Within r2SCAN+rVV10 with HSE06 band edges, P41212 Ti5Si4(100) on R-3m NaHoS2(0001) (remark: this method failed a lab check: a barrier's change between two metals on one substrate; 4f levels left out) is found to have an electron barrier of 0.576 eV and a hole barrier of 2.53 eV.

trigonal SrZn2P2(0001) covered by fcc Cu(110) was studied in r2SCAN+rVV10 with HSE06 band edges (remark: this method failed a lab check: a barrier's change between two metals on one substrate), where its electron barrier equals 0.649 eV and its hole barrier equals 0.796 eV.

scheelite-type CaZnF4(112) covered by fcc Ag(111) was studied in r2SCAN+rVV10 with HSE06 band edges (remark: this method failed a lab check: a barrier's change between two metals on one substrate), where its electron barrier equals 2.47 eV and its hole barrier equals 5.35 eV.

Within r2SCAN+rVV10 with HSE06 band edges, rhombohedral InSe(0001) covered by hexagonal NbSi2(0001) (remark: this method failed a lab check: a barrier's change between two metals on one substrate) is found to have an electron barrier of -0.129 eV and a hole barrier of 1.25 eV.